clean m-HfO2(-111), surface Hf atom (bonded to 5 O, and to O of the adsorbate; 1.0 Å below the adsorbate-free surface's top heavy atom) beside intact adsorbed acetone, surface coverage 0.76 nm⁻² by r²SCAN+rVV10 (remark: a bond of the surface opens) -> length of the shortest hafnium–oxygen bond 2.05 angstrom, longest Hf–O bond length 2.24 angstrom, Hf–O(ads) bond length 1.97 angstrom